First-principles data

Crystal & Symmetry & Case & Theory & Remark & Result \\
\hline
Ge2Si5C & Cmm2 & - & PBEsol & - & volume 17.9 Å³ per atom \\
tetragonal ordered Rb$_{0.5}$K$_{0.5}$HCl$_2$ & I422 & - & PBEsol & - & volume 24.5 Å³ per atom \\
tetragonal Cr$_3$Sb$_8$W & P422 & -3.6% biaxial strain parallel to (110) & optPBE-vdW & - & calculated bandgap energy 0.00 eV \\
orthorhombic ordered GeSe$_{0.5}$Te$_{0.5}$ & Pmm2 & - & r²SCAN & - & density 5.676 g/cm³; average nearest-neighbor distance 2.687 Å; unit-cell parameter a 4.019 Å; cell length b 5.843 Å; c-axis length 4.383 Å; average nearest-neighbor distance at the 6-coordinate Ge site 2.975 Å \\
orthorhombic Hg$_2$InKSe$_4$ & I222 & [100], [010] shear strain component = +3% & PBEsol & - & frequency of the lowest Γ-point optical mode (negative values denote imaginary frequencies) 33.54 1/cm; one-third of the trace of the high-frequency dielectric tensor 7.019; zero-frequency electronic refractive index (directional average) 2.649 \\
ZrV2C & Cmcm & - & optB88-vdW & - & volume 12.9 Å³ per atom \\
tetragonal AgTaZn & P4/nmm & - & HSE12 & - & electronic density of states near the Fermi level (within about 0.2 eV) 0.391 states/eV per atom \\
Na4LiI5 & R-3m & - & MACE-MPA-0 (machine-learned potential) & without LO-TO splitting & highest Γ-point phonon frequency 264 1/cm \\